Calculated properties

r²SCAN gives Ni9Sn2Bi2 [No. 107] (remark: the magnetic order is undecided) a net magnetic moment μ of 0.01 μ_B/atom. r²SCAN gives Ca5Pd2Ge [No. 140] (remark: the magnetic order is undecided) a net magnetic moment μ of 0.07 μ_B/atom.